PBEsol run on CaY2Te3 [Immm] finished: wavenumber of the lowest-lying optical phonon at the Brillouin zone centre (negative if imaginary) = 46.04 cm^-1
vdW-DF-C09 run on Al2Cu4Y [No. 139], nickel at the copper position, 1 in 16 finished: DOS within ~0.4 eV of EF = 0.387 states/eV per atom